DFT results

compound & symmetry & case & experiment & method & remark & result \\
\hline
Ba₃O₇Zr₂ & I4/mmm & - & - & r2SCAN & - & lattice thermal conductivity in its best direction at 300 K by the Boltzmann equation in r2SCAN 3.71 W/(m K) \\
B₄Cs₅O₁₂Sc₂Tl & P-1 & - & - & r2SCAN & - & lattice thermal conductivity in its best direction at 300 K by the Boltzmann equation in r2SCAN 0.69 W/(m K) \\
As₂GeZn & P-4m2 & temperature: 300 & As2GeZn (I-42d): thermal conductivity 11.3 W/(m K) (298 K); As2GeZn (chalcopyrite, I-42d): thermal conductivity 0.114 W/(cm K) & r2SCAN & without scattering by electrons & lattice thermal conductivity in its best direction at 300 K by the Boltzmann equation in r2SCAN 27.66 W/(m K); mean lattice thermal conductivity with one isotope of each element at 300 K by the Boltzmann equation in r2SCAN 26.85 W/(m K); lattice thermal conductivity along a at 300 K by the Boltzmann equation in r2SCAN 27.66 W/(m K); lattice thermal conductivity along b at 300 K by the Boltzmann equation in r2SCAN 27.66 W/(m K); lattice thermal conductivity along c at 300 K by the Boltzmann equation in r2SCAN 21.92 W/(m K) \\
FeGeW & F-43m & temperature: 300 & - & r²SCAN+rVV10 & - & lattice thermal conductivity in its best direction at 300 K by the Boltzmann equation in r2SCAN 36.13 W/(m K); mean lattice thermal conductivity with one isotope of each element at 300 K by the Boltzmann equation in r2SCAN 37.93 W/(m K); share of the heat-carrying phonons' scattering that is by four-phonon collisions at 300 K by the Boltzmann equation in r2SCAN 2.2 %; free path beyond which half of the heat is carried at 300 K by the Boltzmann equation in r2SCAN 120.6 nm; lattice thermal conductivity along a at 300 K by the Boltzmann equation in r2SCAN 36.13 W/(m K); lattice thermal conductivity along b at 300 K by the Boltzmann equation in r2SCAN 36.13 W/(m K) \\
O₁₂VW₆ & R3 & temperature: 300, grain: 50 & - & r2SCAN & without scattering by spins & lattice thermal conductivity in its best direction at 300 K by the Boltzmann equation in r2SCAN 20.30 W/(m K); mean lattice thermal conductivity with one isotope of each element at 300 K by the Boltzmann equation in r2SCAN 14.24 W/(m K); lattice thermal conductivity along a at 300 K by the Boltzmann equation in r2SCAN 11.13 W/(m K); lattice thermal conductivity along b at 300 K by the Boltzmann equation in r2SCAN 11.13 W/(m K); lattice thermal conductivity along c at 300 K by the Boltzmann equation in r2SCAN 20.30 W/(m K) \\
GeO₄Si & Cmmm & temperature: 300 & - & r2SCAN & - & lattice thermal conductivity in its best direction at 300 K by the Boltzmann equation in r2SCAN 68.05 W/(m K); mean lattice thermal conductivity with one isotope of each element at 300 K by the Boltzmann equation in r2SCAN 54.76 W/(m K); share of the heat-carrying phonons' scattering that is by four-phonon collisions at 300 K by the Boltzmann equation in r2SCAN 2.3 %; free path beyond which half of the heat is carried at 300 K by the Boltzmann equation in r2SCAN 64.1 nm; lattice thermal conductivity along a at 300 K by the Boltzmann equation in r2SCAN 40.56 W/(m K); lattice thermal conductivity along b at 300 K by the Boltzmann equation in r2SCAN 48.32 W/(m K) \\
As₃Cs₃In₂ & C2/m & temperature: 300 & - & r²SCAN+rVV10 & - & lattice thermal conductivity in its best direction at 300 K by the Boltzmann equation in r2SCAN 0.70 W/(m K); mean lattice thermal conductivity with one isotope of each element at 300 K by the Boltzmann equation in r2SCAN 0.44 W/(m K); share of the heat-carrying phonons' scattering that is by four-phonon collisions at 300 K by the Boltzmann equation in r2SCAN 15.0 %; free path beyond which half of the heat is carried at 300 K by the Boltzmann equation in r2SCAN 11.2 nm; lattice thermal conductivity along a at 300 K by the Boltzmann equation in r2SCAN 0.27 W/(m K); lattice thermal conductivity along b at 300 K by the Boltzmann equation in r2SCAN 0.70 W/(m K) \\
AlPSi & P3m1 & - & - & r²SCAN+rVV10 & - & lattice thermal conductivity in its best direction at 300 K by the Boltzmann equation in r2SCAN 92.27 W/(m K) \\
Mg3BeSe4 & I-42m & temperature: 300 & - & r²SCAN+rVV10 & - & lattice thermal conductivity in its best direction at 300 K by the Boltzmann equation in r2SCAN 18.55 W/(m K); mean lattice thermal conductivity with one isotope of each element at 300 K by the Boltzmann equation in r2SCAN 19.43 W/(m K); share of the heat-carrying phonons' scattering that is by four-phonon collisions at 300 K by the Boltzmann equation in r2SCAN 12.1 %; free path beyond which half of the heat is carried at 300 K by the Boltzmann equation in r2SCAN 144.7 nm; lattice thermal conductivity along a at 300 K by the Boltzmann equation in r2SCAN 18.55 W/(m K); lattice thermal conductivity along b at 300 K by the Boltzmann equation in r2SCAN 18.55 W/(m K) \\
Cu₂Se₃Ti & Pmmn & temperature: 300 & - & r²SCAN+rVV10 & - & lattice thermal conductivity in its best direction at 300 K by the Boltzmann equation in r2SCAN 4.11 W/(m K); mean lattice thermal conductivity with one isotope of each element at 300 K by the Boltzmann equation in r2SCAN 2.88 W/(m K); share of the heat-carrying phonons' scattering that is by four-phonon collisions at 300 K by the Boltzmann equation in r2SCAN 12.1 %; free path beyond which half of the heat is carried at 300 K by the Boltzmann equation in r2SCAN 34.6 nm; lattice thermal conductivity along a at 300 K by the Boltzmann equation in r2SCAN 4.11 W/(m K); lattice thermal conductivity along b at 300 K by the Boltzmann equation in r2SCAN 3.38 W/(m K) \\
GeTe & Pnma & - & - & r²SCAN+D4 & - & lattice thermal conductivity in its best direction at 300 K by the Boltzmann equation in r2SCAN 5.97 W/(m K) \\
AlScSe₃ & R3m & temperature: 300 & - & r²SCAN+rVV10 & - & lattice thermal conductivity in its best direction at 300 K by the Boltzmann equation in r2SCAN 17.08 W/(m K); mean lattice thermal conductivity with one isotope of each element at 300 K by the Boltzmann equation in r2SCAN 12.80 W/(m K); share of the heat-carrying phonons' scattering that is by four-phonon collisions at 300 K by the Boltzmann equation in r2SCAN 6.0 %; free path beyond which half of the heat is carried at 300 K by the Boltzmann equation in r2SCAN 64.0 nm; lattice thermal conductivity along a at 300 K by the Boltzmann equation in r2SCAN 17.08 W/(m K); lattice thermal conductivity along b at 300 K by the Boltzmann equation in r2SCAN 17.08 W/(m K) \\
AlGdO₃ perovskite & Pnma & temperature: 300 & - & r2SCAN & without scattering by spins & lattice thermal conductivity in its best direction at 300 K by the Boltzmann equation in r2SCAN 11.11 W/(m K); mean lattice thermal conductivity with one isotope of each element at 300 K by the Boltzmann equation in r2SCAN 10.24 W/(m K); lattice thermal conductivity along a at 300 K by the Boltzmann equation in r2SCAN 11.11 W/(m K); lattice thermal conductivity along b at 300 K by the Boltzmann equation in r2SCAN 8.94 W/(m K); lattice thermal conductivity along c at 300 K by the Boltzmann equation in r2SCAN 10.37 W/(m K) \\
BiCa₂ & I4/mmm & - & - & r²SCAN+rVV10 & - & lattice thermal conductivity in its best direction at 300 K by the Boltzmann equation in r2SCAN 3.13 W/(m K) \\
BaPPd & P2₁/c & - & - & r²SCAN+rVV10 & - & lattice thermal conductivity in its best direction at 300 K by the Boltzmann equation in r2SCAN 3.25 W/(m K) \\
CdCu₄S₈Sn₂Zn & P-42m & - & - & r2SCAN & - & lattice thermal conductivity in its best direction at 300 K by the Boltzmann equation in r2SCAN 7.41 W/(m K) \\
Al₂As₂Ge₂Sr & R-3m & temperature: 300 & - & r²SCAN+rVV10 & - & lattice thermal conductivity in its best direction at 300 K by the Boltzmann equation in r2SCAN 16.60 W/(m K); mean lattice thermal conductivity with one isotope of each element at 300 K by the Boltzmann equation in r2SCAN 15.19 W/(m K); share of the heat-carrying phonons' scattering that is by four-phonon collisions at 300 K by the Boltzmann equation in r2SCAN 7.0 %; free path beyond which half of the heat is carried at 300 K by the Boltzmann equation in r2SCAN 55.0 nm; lattice thermal conductivity along a at 300 K by the Boltzmann equation in r2SCAN 16.60 W/(m K); lattice thermal conductivity along b at 300 K by the Boltzmann equation in r2SCAN 16.60 W/(m K) \\
CrLu₂O₈Th & P-42m & temperature: 300 & - & r2SCAN & - & lattice thermal conductivity in its best direction at 300 K by the Boltzmann equation in r2SCAN 6.61 W/(m K); mean lattice thermal conductivity with one isotope of each element at 300 K by the Boltzmann equation in r2SCAN 5.27 W/(m K); share of the heat-carrying phonons' scattering that is by four-phonon collisions at 300 K by the Boltzmann equation in r2SCAN 11.1 %; free path beyond which half of the heat is carried at 300 K by the Boltzmann equation in r2SCAN 24.8 nm; lattice thermal conductivity along a at 300 K by the Boltzmann equation in r2SCAN 6.61 W/(m K); lattice thermal conductivity along b at 300 K by the Boltzmann equation in r2SCAN 6.61 W/(m K) \\
O₆RbTe₂ & R-3m & temperature: 300 & - & r2SCAN & - & lattice thermal conductivity in its best direction at 300 K by the Boltzmann equation in r2SCAN 1.35 W/(m K); mean lattice thermal conductivity with one isotope of each element at 300 K by the Boltzmann equation in r2SCAN 1.32 W/(m K); share of the heat-carrying phonons' scattering that is by four-phonon collisions at 300 K by the Boltzmann equation in r2SCAN 22.1 %; free path beyond which half of the heat is carried at 300 K by the Boltzmann equation in r2SCAN 1.7 nm; lattice thermal conductivity along b at 300 K by the Boltzmann equation in r2SCAN 1.35 W/(m K); lattice thermal conductivity along c at 300 K by the Boltzmann equation in r2SCAN 1.26 W/(m K) \\
Ge₂Te₃ & P1 & - & - & r²SCAN+rVV10 & - & lattice thermal conductivity in its best direction at 300 K by the Boltzmann equation in r2SCAN 0.57 W/(m K) \\
MgZnSe2 & P-4m2 & - & - & r²SCAN+rVV10 & - & lattice thermal conductivity in its best direction at 300 K by the Boltzmann equation in r2SCAN 15.90 W/(m K) \\
Hf₂In₃Li₃Ni₄PbZr₂ & Cm & temperature: 300 & - & r2SCAN & - & lattice thermal conductivity in its best direction at 300 K by the Boltzmann equation in r2SCAN 5.70 W/(m K); mean lattice thermal conductivity with one isotope of each element at 300 K by the Boltzmann equation in r2SCAN 5.42 W/(m K); share of the heat-carrying phonons' scattering that is by four-phonon collisions at 300 K by the Boltzmann equation in r2SCAN 3.4 %; free path beyond which half of the heat is carried at 300 K by the Boltzmann equation in r2SCAN 73.4 nm; lattice thermal conductivity along a at 300 K by the Boltzmann equation in r2SCAN 5.31 W/(m K); lattice thermal conductivity along b at 300 K by the Boltzmann equation in r2SCAN 5.70 W/(m K) \\
zincblende BeSe & F-43m & temperature: 300 & - & r²SCAN+rVV10 & - & lattice thermal conductivity in its best direction at 300 K by the Boltzmann equation in r2SCAN 105.37 W/(m K); mean lattice thermal conductivity with one isotope of each element at 300 K by the Boltzmann equation in r2SCAN 257.00 W/(m K); share of the heat-carrying phonons' scattering that is by four-phonon collisions at 300 K by the Boltzmann equation in r2SCAN 8.0 %; free path beyond which half of the heat is carried at 300 K by the Boltzmann equation in r2SCAN 131.4 nm; lattice thermal conductivity along a at 300 K by the Boltzmann equation in r2SCAN 105.37 W/(m K); lattice thermal conductivity along b at 300 K by the Boltzmann equation in r2SCAN 105.37 W/(m K) \\
AlLa₂O₆Sc & P2₁/c & temperature: 300 & - & r2SCAN & - & lattice thermal conductivity in its best direction at 300 K by the Boltzmann equation in r2SCAN 5.32 W/(m K); mean lattice thermal conductivity with one isotope of each element at 300 K by the Boltzmann equation in r2SCAN 4.70 W/(m K); share of the heat-carrying phonons' scattering that is by four-phonon collisions at 300 K by the Boltzmann equation in r2SCAN 7.4 %; free path beyond which half of the heat is carried at 300 K by the Boltzmann equation in r2SCAN 37.7 nm; lattice thermal conductivity along a at 300 K by the Boltzmann equation in r2SCAN 5.31 W/(m K); lattice thermal conductivity along b at 300 K by the Boltzmann equation in r2SCAN 4.75 W/(m K) \\